Ni5Zn4Sn (P4/mmm, tetragonal) | PET-OMat-S (machine-learned potential) | lowest optical phonon at the zone centre (negative if imaginary): 57.89 cm⁻¹
SnGe3O8 (Cmmm), -4.5% uniaxial strain along [001] | DFT-PBE | lowest optical phonon at the zone centre (negative if imaginary): 105.9 cm⁻¹ | mean electronic relative permittivity: 4.445 | long-wavelength refractive index (mean over directions): 2.108